compound	case	theory	remark	result
OCFO(a) → CFO(a) + O(a) on the Ir(100) facet	-	harmonic transition-state theory on RPBE//rev-vdW-DF2	-	log10 of the forward rate constant in s⁻¹ (200 °C) 2.5; log10 of the forward rate constant in s⁻¹ (300 °C) 4.1; log10 of the forward rate constant in s⁻¹ (400 °C) 5.3; log10 of the backward rate constant in s⁻¹ (300 °C, per site at unit coverages) 5.3
the reaction PF* → F* + P* on Rh(100)	-	harmonic transition-state theory on rev-vdW-DF2	this method missed its lab check on barriers	log10 of the forward rate constant in s⁻¹ (200 °C) -1.3; log10 of the forward rate constant in s⁻¹ (300 °C) 1.2; log10 of the forward rate constant in s⁻¹ (400 °C) 3.0; log10 of the backward rate constant in s⁻¹ (300 °C, per site at unit coverages) 4.6
CH$_{3}$CH(CH$_{3}$)OH* → CH$_{3}$C(CH$_{3}$)OH* + H* step on an Ru(0001) slab with 3.1 Me-amd per nm² already adsorbed	1.59 nm² cell, Me-amd: N,N'-dimethylacetamidinate	harmonic transition-state theory on RPBE//rev-vdW-DF2	the barrier may be too high, as the path starts above the reactants' lowest state; may be too fast, as any rise to the separated fragments isn't counted; the reactant is unbound in this method, so this means little	log10 of the forward rate constant in s⁻¹ (200 °C) -24.6; log10 of the forward rate constant in s⁻¹ (300 °C) -18.5; log10 of the forward rate constant in s⁻¹ (400 °C) -14.1
the reaction MoO2(acac)2* + O* → MoO2(CH3C(O)CHC(CH2)O)(acac)* + OH* on Mo(111)	acac: acetylacetonate	harmonic transition-state theory on optB88-vdW//rev-vdW-DF2	the same calculation in rev-vdW-DF2 missed its lab check on barriers	log10 of the forward rate constant in s⁻¹ (200 °C, per site at unit coverages) 4.9; log10 of the forward rate constant in s⁻¹ (300 °C, per site at unit coverages) 6.3; log10 of the forward rate constant in s⁻¹ (400 °C, per site at unit coverages) 7.2; log10 of the backward rate constant in s⁻¹ (300 °C, per site at unit coverages) 2.5
reaction Cu(hfac)(vtms)* → Cu(vtms)* + hfac* on Al/Cu-terminated θ-CuAl2(101)	hfac: hexafluoroacetylacetonate, vtms: vinyltrimethylsilane, SiC5H12	harmonic transition-state theory on optB88-vdW//rev-vdW-DF2	the same calculation in rev-vdW-DF2 missed its lab check on barriers	log10 of the forward rate constant in s⁻¹ (200 °C) 12.0; log10 of the forward rate constant in s⁻¹ (300 °C) 12.1; log10 of the forward rate constant in s⁻¹ (400 °C) 12.2; log10 of the reaction probability per collision from the gas (300 °C) 0.0